{"formula": "zincblende gallium arsenide", "sg": "F-43m", "case": "silicon–vacancy complex (Si_{Ga}–V_{As}), charge +1, spin 1/2, about Cs symmetry, nucleus: As with 1 Si at 2.39 Å and 3 Ga at 2.49 Å, 2.39 Å from the atom with the most spin", "xc": "DFT-HSE06", "remark": "this charge is never the stable one", "⁷⁵As nuclear quadrupole coupling constant [MHz]": 61.8, "EFG asymmetry parameter η": 0.31, "net spin within the atom's Voronoi cell [electrons]": 0.046, "l = 0 projected spin population in the atom's PAW sphere [electrons]": 0.002, "PAW-sphere p spin population of the atom [electrons]": 0.021, "d-projected spin magnetization within the atom's PAW sphere [electrons]": 0.002}